DFT results

We ran CCSD(T)//ωB97X-D3(BJ) on ion-pair production in the gas phase (e + [CuI]2 → CuI⁺ + CuI⁻ + e) (remark: not checked against measurements) and found that its thermochemical reaction threshold ΔE(0 K) is 9.91 eV.
When gaseous GaCl2(OSiMe3) (name: dichloro(trimethylsiloxo)gallium) is calculated with ωB97M-V//ωB97X-D3(BJ) (remark: not checked against measurements), the ionization energy without geometry relaxation is 10.34 eV, the first adiabatic ionization energy is 9.31 eV, the E(neutral) − E(anion) with both at the neutral equilibrium geometry is 0.13 eV, the electron affinity (adiabatic) is 1.67 eV and the VDE (anion) is 3.20 eV.